Task: estimate the HSE06 result for a complex of fluorine with a Si dangling bond (back-bonded to 2 Si + 1 O) in the near-interface region of HfO2 on Si(001) (interface 1 (HfO2 on the upper Si(001) face), 0.5 Å into the Si) (remark: one site in one model; the site was built around H, so may be tight; a lower structure may be missing; not checked against measurements).
Answer: BE w.r.t. interstitial F at 7.9 Å into Si (BE > 0 if bound, EF = E_VBM of Si) 2.58 eV, F binding energy referenced to an interstitial site 7.9 Å inside the Si (Fermi level at the center of the Si bandgap, positive if favorable) 3.43 eV and binding energy EB in the n-type limit (EF at the Si CBM, reference: F interstitial 7.9 Å into the Si, positive means bound) 3.39 eV